First-principles data

Within rVV10, a neutral tungsten-on-tellurium antisite defect (W(Te)) (site 3 of 4) in trigonal WNb₂Se₂Te₄ [P3m1] (36-atom cell) is found to have a D(E) averaged from about 0.4 eV below to about 0.4 eV above EF of 0.525 states/eV per atom.
A substitutional lutetium impurity at the lanthanum site (Lu(La)) (site 1 of 3) in orthorhombic GaRu₂La₅ [Fmmm] (1 in 20) was studied in MS-B86bl, where its D(E) averaged from about 0.4 eV below to about 0.4 eV above EF equals 0.860 states/eV per atom.
A neutral palladium vacancy defect (Vac(Pd)) (site 4 of 5) in tetragonal ZnPd₁₄Nb [P4/mmm] (32-atom cell) was studied in HSE06, where its D(E) averaged from about 0.4 eV below to about 0.4 eV above EF equals 0.588 states/eV per atom.
A substitutional bromine impurity at the tellurium site (Br(Te)) in tetragonal Co₂CuTe₄ [I4₁/amd] (1 in 16) was studied in r²SCAN+SOC, where its D(E) averaged from about 0.4 eV below to about 0.4 eV above EF equals 0.321 states/eV per atom.
Within SCAN+rVV10, trigonal AuNi₃YB [P3̄1m] is found to have a D(E) averaged from about 0.4 eV below to about 0.4 eV above EF of 0.433 states/eV per atom.
cubic ZnTi₃N [Pm3̄m] was studied in LDA, where its D(E) averaged from about 0.4 eV below to about 0.4 eV above EF equals 0.725 states/eV per atom.
Within r2SCAN, a neutral cobalt-on-platinum antisite defect (Co(Pt)) in hexagonal NiPtCo₄ [P6/mmm] (36-atom cell) is found to have a D(E) averaged from about 0.4 eV below to about 0.4 eV above EF of 0.741 states/eV per atom, a spin polarization P close to the Fermi level of -67.98 %, a total spin magnetic moment of the cell of 55.87 μB and a maximum spin magnetic moment on a single atom of 2.103 μB.
A substitutional gallium impurity at the silicon site (Ga(Si)) (next to 6 Hf and 2 Si) in C49 HfSi₂ (12.5% Ga) was studied in PBEsol, where its D(E) averaged from about 0.4 eV below to about 0.4 eV above EF equals 0.183 states/eV per atom.
Ag substituting for Si in FeSi2 [P4/mmm] (1 in 16) was studied in PBEsol, where its D(E) averaged from about 0.4 eV below to about 0.4 eV above EF equals 0.361 states/eV per atom.
Y3PdAg2 [P4/mmm] was studied in PBEsol, where its D(E) averaged from about 0.4 eV below to about 0.4 eV above EF equals 0.768 states/eV per atom.
orthorhombic Mo₂TiWS₈ [Pmm2] was studied in HSE03, where its D(E) averaged from about 0.4 eV below to about 0.4 eV above EF equals 0.209 states/eV per atom.
A neutral boron interstitial (Bᵢ) in rhombohedral Sn₄CrSe₈ [R3̄m] (26-atom cell) was studied in LDA (remark: doubtful: the run may have ended in a false, metastable or unconverged electronic or spin state), where its D(E) averaged from about 0.4 eV below to about 0.4 eV above EF equals 0.581 states/eV per atom, its total spin magnetic moment of the cell equals 0.000 μB and its maximum spin magnetic moment on a single atom equals 0.000 μB.
Within LDA, Pd substituting for Al in V2AlC MAX phase [P63/mmc] (1 in 8) is found to have a D(E) averaged from about 0.4 eV below to about 0.4 eV above EF of 0.601 states/eV per atom.
tetragonal Ga₃LaMg₄ [P4/mmm] was studied in PBEsol, where its D(E) averaged from about 0.4 eV below to about 0.4 eV above EF equals 0.353 states/eV per atom.
Within r²SCAN+rVV10, Ti3CrTe8 [R-3m] is found to have a D(E) averaged from about 0.4 eV below to about 0.4 eV above EF of 0.341 states/eV per atom, a spin polarization P close to the Fermi level of 13.23 % and a maximum spin magnetic moment on a single atom of 3.066 μB.
A substitutional phosphorus impurity at the carbon site (P(C)) (site 2 of 2) in orthorhombic Si₄C₃Ge [Pmm2] (1 in 12) was studied in LDA, where its D(E) averaged from about 0.4 eV below to about 0.4 eV above EF equals 0.151 states/eV per atom.